Task: estimate the PBE0@PBE result for the (110) surface of GeSiO4 (space group C2221) (14.9 Å film).
Answer: computed smallest valence-to-conduction band gap at the same k-point 7.034 eV

Task: estimate the r²SCAN result for neutral Te on the Cd site in AgCd2AlTe4 (space group Pmm2) (supercell of 32 atoms) (remark: doubtful: the average over energy may be far from the value at the Fermi level itself, and can even change the other way).
Answer: D(E) averaged from about 0.4 eV below to about 0.4 eV above E_F 0.024 states/eV per atom

Task: estimate the r²SCAN result for the (110) surface of zinc-blende SnC (space group F-43m) (8.9 Å film, hydrogen-capped).
Answer: computed smallest valence-to-conduction band gap at the same k-point 2.098 eV

Task: estimate the GGA-PBEsol result for MnFeTe2 (space group P-3m1).
Answer: lattice constant a 4.095 Å, lattice parameter c 5.214 Å, calculated density 8.027 g/cm3, average nearest-neighbour interatomic distance 2.625 Å and shortest interatomic distance 2.607 Å

Task: estimate the MACE-MPA-0 (machine-learned potential) result for LuScGa2O6 (space group P-3m1).
Answer: θ_D^el 511.5 K

Q: What does DFT-LDA give for a sheet of PtCdSb3 (space group I4mm) (3 layers)?
A: The computed VBM–CBM gap is 0.00 eV.

Q: What does MACE-MPA-0 (machine-learned potential) give for SnSiO4(010) surface (space group Cmmm) (slab thickness = 6.5 Å)?
A: The surface energy is 0.94 J m⁻².

Task: estimate the MACE-MPA-0 (machine-learned potential) result for the (110) surface of rock-salt InN (space group Fm-3m) (16.5 Å film).
Answer: surface energy 1.40 J m⁻²

Task: estimate the MACE-MPA-0 (machine-learned potential) result for In2AlGa2As5 (space group P1).
Answer: modulus of rigidity (Hill average) 25.83 GPa, Hill Young's modulus E_H 67.64 GPa, max. Γ phonon freq. (computed cell) 322.6 1/cm and energy of mixing ΔE_mix (reference states: In2Ga3As5 and In2Al3As5, both in space group C2) -0.004 meV/atom

Task: estimate the GGA-PBE result for a free-standing 2D crystal of indium monotelluride (InTe).
Answer: electron affinity χ 3.55 eV

Q: What does HSE06@PBE give for InGaAlAs3 (space group Pm)?
A: The computed maximum bandgap in the neighbourhood of the Fermi energy is 1.211 eV and the computed HOMO-LUMO energy gap ΔE_HL is 1.211 eV.

Task: estimate the GGA-PBE result for the (11-20) surface of AlB2P3 (space group P3m1) (3.4 Å film).
Answer: ionization potential (IP) 5.66 eV